According to G0W0@ωB97X-D3(BJ)//ωB97X-D3(BJ), gaseous Ir(MeCp) (name: (methylcyclopentadienyl)iridium) (remark: not checked against measurements) has a BE of occupied level 7 (levels counted from the highest, degeneracies grouped) of 9.6 eV, a BE of occupied level 8 (levels counted from the highest, degeneracies grouped) of 10.2 eV, a BE of occupied level 9 (levels counted from the highest, degeneracies grouped) of 10.5 eV, a BE of occupied level 10 (levels counted from the highest, degeneracies grouped) of 12.6 eV, a BE of occupied level 11 (levels counted from the highest, degeneracies grouped) of 12.9 eV and a BE of occupied level 12 (levels counted from the highest, degeneracies grouped) of 13.1 eV. At the G0W0@ωB97X-D3(BJ)//ωB97X-D3(BJ) level, gaseous GeCl3(OtBu) (name: (tert-butoxy)trichlorogermane) shows a BE of occupied level 7 (levels counted from the highest, degeneracies grouped) of 12.7 eV, a BE of occupied level 8 (levels counted from the highest, degeneracies grouped) of 13.1 eV, a BE of occupied level 9 (levels counted from the highest, degeneracies grouped) of 13.6 eV, a BE of occupied level 10 (levels counted from the highest, degeneracies grouped) of 13.9 eV, a BE of occupied level 11 (levels counted from the highest, degeneracies grouped) of 14.2 eV and a BE of occupied level 12 (levels counted from the highest, degeneracies grouped) of 14.4 eV. According to G0W0@ωB97X-D3(BJ)//ωB97X-D3(BJ), gaseous SnBr2I (name: dibromoiodotin) (remark: not checked against measurements) has a BE of occupied level 7 (levels counted from the highest, degeneracies grouped) of 11.8 eV, a BE of occupied level 8 (levels counted from the highest, degeneracies grouped) of 12.1 eV, a BE of occupied level 9 (levels counted from the highest, degeneracies grouped) of 12.4 eV, a BE of occupied level 10 (levels counted from the highest, degeneracies grouped) of 12.5 eV, a BE of occupied level 11 (levels counted from the highest, degeneracies grouped) of 12.7 eV and a BE of occupied level 12 (levels counted from the highest, degeneracies grouped) of 15.7 eV. According to G0W0@ωB97X-D3(BJ)//ωB97X-D3(BJ), gaseous IrBr (name: iridium monobromide) (remark: not checked against measurements) has a BE of occupied level 7 (levels counted from the highest, degeneracies grouped) of 10.0 eV, a BE of occupied level 8 (levels counted from the highest, degeneracies grouped) of 10.7 eV, a BE of occupied level 9 (levels counted from the highest, degeneracies grouped) of 10.7 eV, a BE of occupied level 10 (levels counted from the highest, degeneracies grouped) of 11.3 eV, a BE of occupied level 11 (levels counted from the highest, degeneracies grouped) of 11.7 eV and a BE of occupied level 12 (levels counted from the highest, degeneracies grouped) of 12.0 eV. At the G0W0@ωB97X-D3(BJ)//ωB97X-D3(BJ) level, gaseous SnMe (name: methyltin) (remark: not checked against measurements) shows a BE of occupied level 7 (levels counted from the highest, degeneracies grouped) of 22.0 eV. At the G0W0@ωB97X-D3(BJ)//ωB97X-D3(BJ) level, gaseous PbCl (name: lead monochloride) (remark: not checked against measurements) shows a BE of occupied level 7 (levels counted from the highest, degeneracies grouped) of 23.7 eV. At the G0W0@ωB97X-D3(BJ)//ωB97X-D3(BJ) level, gaseous NiH(iPr-amd) (name: (N,N'-diisopropylacetamidinato)hydridonickel) (remark: not checked against measurements) shows a BE of occupied level 7 (levels counted from the highest, degeneracies grouped) of 10.6 eV, a BE of occupied level 8 (levels counted from the highest, degeneracies grouped) of 10.6 eV, a BE of occupied level 9 (levels counted from the highest, degeneracies grouped) of 10.8 eV, a BE of occupied level 10 (levels counted from the highest, degeneracies grouped) of 11.2 eV, a BE of occupied level 11 (levels counted from the highest, degeneracies grouped) of 11.4 eV and a BE of occupied level 12 (levels counted from the highest, degeneracies grouped) of 11.7 eV. At the G0W0@ωB97X-D3(BJ)//ωB97X-D3(BJ) level, gaseous Hf(NHMe)4 (name: tetrakis(methylamido)hafnium) (remark: not checked against measurements) shows a BE of occupied level 7 (levels counted from the highest, degeneracies grouped) of 14.0 eV, a BE of occupied level 8 (levels counted from the highest, degeneracies grouped) of 14.4 eV, a BE of occupied level 9 (levels counted from the highest, degeneracies grouped) of 14.6 eV, a BE of occupied level 10 (levels counted from the highest, degeneracies grouped) of 15.6 eV, a BE of occupied level 11 (levels counted from the highest, degeneracies grouped) of 15.9 eV and a BE of occupied level 12 (levels counted from the highest, degeneracies grouped) of 21.0 eV. According to G0W0@ωB97X-D3(BJ)//ωB97X-D3(BJ), gaseous SF (name: sulfur monofluoride) (remark: not checked against measurements) has a BE of occupied level 7 (levels counted from the highest, degeneracies grouped) of 17.5 eV, a BE of occupied level 8 (levels counted from the highest, degeneracies grouped) of 17.6 eV, a BE of occupied level 9 (levels counted from the highest, degeneracies grouped) of 22.8 eV, a BE of occupied level 10 (levels counted from the highest, degeneracies grouped) of 23.7 eV and a BE of occupied level 11 (levels counted from the highest, degeneracies grouped) of 38.6 eV. According to G0W0@ωB97X-D3(BJ)//ωB97X-D3(BJ), gaseous Zr(SiMe3)(OMe)3 (name: trimethoxo(trimethylsilyl)zirconium) (remark: not checked against measurements) has a BE of occupied level 7 (levels counted from the highest, degeneracies grouped) of 13.8 eV, a BE of occupied level 8 (levels counted from the highest, degeneracies grouped) of 14.7 eV, a BE of occupied level 9 (levels counted from the highest, degeneracies grouped) of 15.1 eV, a BE of occupied level 10 (levels counted from the highest, degeneracies grouped) of 15.4 eV, a BE of occupied level 11 (levels counted from the highest, degeneracies grouped) of 15.5 eV and a BE of occupied level 12 (levels counted from the highest, degeneracies grouped) of 15.5 eV. At the G0W0@ωB97X-D3(BJ)//ωB97X-D3(BJ) level, gaseous IrOBr3 (name: tribromooxoiridium) (remark: not checked against measurements) shows a BE of occupied level 7 (levels counted from the highest, degeneracies grouped) of 14.0 eV, a BE of occupied level 8 (levels counted from the highest, degeneracies grouped) of 15.6 eV, a BE of occupied level 9 (levels counted from the highest, degeneracies grouped) of 16.0 eV, a BE of occupied level 10 (levels counted from the highest, degeneracies grouped) of 24.6 eV and a BE of occupied level 11 (levels counted from the highest, degeneracies grouped) of 30.3 eV. According to G0W0@ωB97X-D3(BJ)//ωB97X-D3(BJ), gaseous CoF(iPr-amd) (name: (N,N'-diisopropylacetamidinato)fluorocobalt) (remark: not checked against measurements) has a BE of occupied level 7 (levels counted from the highest, degeneracies grouped) of 11.0 eV, a BE of occupied level 8 (levels counted from the highest, degeneracies grouped) of 11.2 eV, a BE of occupied level 9 (levels counted from the highest, degeneracies grouped) of 11.2 eV, a BE of occupied level 10 (levels counted from the highest, degeneracies grouped) of 11.7 eV, a BE of occupied level 11 (levels counted from the highest, degeneracies grouped) of 12.1 eV and a BE of occupied level 12 (levels counted from the highest, degeneracies grouped) of 12.3 eV. According to G0W0@ωB97X-D3(BJ)//ωB97X-D3(BJ), gaseous GeMe(OMe)3 (name: trimethoxy(methyl)germane) has a BE of occupied level 7 (levels counted from the highest, degeneracies grouped) of 14.6 eV, a BE of occupied level 8 (levels counted from the highest, degeneracies grouped) of 14.7 eV, a BE of occupied level 9 (levels counted from the highest, degeneracies grouped) of 15.1 eV, a BE of occupied level 10 (levels counted from the highest, degeneracies grouped) of 15.2 eV, a BE of occupied level 11 (levels counted from the highest, degeneracies grouped) of 15.6 eV and a BE of occupied level 12 (levels counted from the highest, degeneracies grouped) of 16.2 eV. At the G0W0@ωB97X-D3(BJ)//ωB97X-D3(BJ) level, gaseous MeNHNH2 (name: methylhydrazine) shows a BE of occupied level 7 (levels counted from the highest, degeneracies grouped) of 17.4 eV. At the G0W0@ωB97X-D3(BJ)//ωB97X-D3(BJ) level, gaseous WCl5(OH) (name: pentachloro(hydroxo)tungsten) (remark: not checked against measurements) shows a BE of occupied level 7 (levels counted from the highest, degeneracies grouped) of 13.9 eV, a BE of occupied level 8 (levels counted from the highest, degeneracies grouped) of 14.3 eV, a BE of occupied level 9 (levels counted from the highest, degeneracies grouped) of 15.0 eV, a BE of occupied level 10 (levels counted from the highest, degeneracies grouped) of 15.1 eV, a BE of occupied level 11 (levels counted from the highest, degeneracies grouped) of 15.2 eV and a BE of occupied level 12 (levels counted from the highest, degeneracies grouped) of 15.3 eV. At the G0W0@ωB97X-D3(BJ)//ωB97X-D3(BJ) level, gaseous Ti(OMe)4(AsH3) (name: (arsine)tetramethoxotitanium) (remark: not checked against measurements) shows a BE of occupied level 7 (levels counted from the highest, degeneracies grouped) of 14.9 eV, a BE of occupied level 8 (levels counted from the highest, degeneracies grouped) of 15.2 eV, a BE of occupied level 9 (levels counted from the highest, degeneracies grouped) of 15.3 eV, a BE of occupied level 10 (levels counted from the highest, degeneracies grouped) of 15.4 eV, a BE of occupied level 11 (levels counted from the highest, degeneracies grouped) of 20.4 eV and a BE of occupied level 12 (levels counted from the highest, degeneracies grouped) of 21.7 eV. At the G0W0@ωB97X-D3(BJ)//ωB97X-D3(BJ) level, gaseous AsMe2(OSiMe3) (name: dimethyl(trimethylsiloxy)arsine) shows a BE of occupied level 7 (levels counted from the highest, degeneracies grouped) of 12.8 eV, a BE of occupied level 8 (levels counted from the highest, degeneracies grouped) of 13.5 eV, a BE of occupied level 9 (levels counted from the highest, degeneracies grouped) of 13.9 eV, a BE of occupied level 10 (levels counted from the highest, degeneracies grouped) of 14.3 eV, a BE of occupied level 11 (levels counted from the highest, degeneracies grouped) of 14.4 eV and a BE of occupied level 12 (levels counted from the highest, degeneracies grouped) of 14.7 eV. According to G0W0@ωB97X-D3(BJ)//ωB97X-D3(BJ), gaseous CH2FCHF2 (name: 1,1,2-trifluoroethane) has a BE of occupied level 7 (levels counted from the highest, degeneracies grouped) of 17.8 eV, a BE of occupied level 8 (levels counted from the highest, degeneracies grouped) of 18.9 eV, a BE of occupied level 9 (levels counted from the highest, degeneracies grouped) of 19.4 eV and a BE of occupied level 10 (levels counted from the highest, degeneracies grouped) of 19.8 eV.